Computed values

SrLaPt2P2 (P-3m1), +2% biaxial strain in the (0001) plane
functional: rev-vdW-DF2
theoretical bandgap energy: 0.00 eV

CrMo3C2N2 (P3m1)
functional: HSE06
theoretical bandgap energy: 0.00 eV

ZrSnSSe3 (Cm), +1.6% biaxial strain in the (100) plane
functional: HSE06+D3(BJ)
remark: doubtful
theoretical bandgap energy: 0.22 eV

tungsten(VI) sulfide (WS3) (Pbcn, orthorhombic), at 1.5 GPa
functional: HSE06+D3(BJ)
theoretical bandgap energy: 1.30 eV